compound & symmetry & system & theory & remark & result \\
\hline
rhombohedral sodium hexahydroxostannate & R$\bar{3}$, #148 & - & r2SCAN+rVV10 & - & formation energy -1.46 eV atom⁻¹ \\
Si: silicon with 2 O and 2 P added, and 2 Si removed, in charge state +1, structure 7f4775 & - & - & DFT (r2SCAN) & - & total energy change from the initial state -2.66 eV \\
TlAlSi3P4 & Cm & (010) surface & HSE06, with the vacuum from r2SCAN+rVV10 & - & IP_HSE06 4.57 eV; EA (HSE06) 3.53 eV \\
trigonal intermetallic Ca$_2$Th$_3$ & P$\bar{3}$m1, #164 & - & r2SCAN+rVV10 & the magnetic order is undecided & magnetic moment 0.07 μB/atom \\
α-UO3 & P-3m1 & (10-10) surface & r2SCAN+rVV10 & - & surface energy γ 0.66 J/m² \\
cubic Be$_{15}$GeS$_{16}$ & I$\bar{4}$3m, #217 & - & DFT (r2SCAN) & - & magnetic moment 0.00 μB/atom \\
GaSb with an AlSb content of 10% and magnesium doping of 10^18.5 cm⁻³, for a growth temperature of 525 °C and an anion share of 0.2 & - & - & VASP (PBEsol) & in holes, at the solubility limit & log10 of the doping limit in cm⁻³ 19.65 \\
cubic lutetium iridium antimonide (LuIrSb) & F$\bar{4}$3m, #216 & (111) facet & RPBE & - & DFT-RPBE energy of side-by-side CH$_4$ dissociation products 0.05 eV \\
rock-salt LaS & Fm-3m & - & r2SCAN+rVV10 & - & magnetic moment 0.00 μB/atom \\
Al$_3$Sc alloyed with 4% Nb occupying Sc sites & - & - & VASP (PBEsol), unrelaxed & - & antiphase boundary energy γ$_{APB}$ in the cross-slip plane 475 mJ/m²; solute-induced change in lattice parameter -0.574 % \\
aluminum-doped 4H-SiC with a doping concentration of 10^17.8 cm⁻³, annealed at 1200 °C after growth at 1500 °C, an anion share of 0.9 and a hydrogen pressure of 10^−1 bar & - & - & VASP (PBEsol) & hydrogen from H2 or its compound with the anion, whichever gives it the lower chemical potential & log₁₀ of the free-hole density n$_h$ in cm⁻³ 17.31; thermodynamic supersaturation -1.19 eV \\
ThCr2Si2-type LuIr$_2$Si$_2$ (112) surface & - & - & r2SCAN+rVV10 & - & surface energy γ 2.26 J/m² \\